Q: What does r2SCAN meta-GGA give for ordered LaTa0.5Nb1.5Ir2 in #21?
A: The lowest optical-branch frequency at the BZ center (negative for an imaginary mode) is 77.08 cm^-1.

Task: estimate the SevenNet-l3i5+D3(BJ) (machine-learned potential) result for InFBrI in #160.
Answer: ΔHf -1.3 eV/atom

Task: estimate the OFR2 result for Y4Se3O4 in Amm2.
Answer: volume per atom 18 A^3/atom

Q: What does GAM give for ordered Mg0.5Zn0.5Se in #160?
A: The ΔHf is -0.7 eV/atom.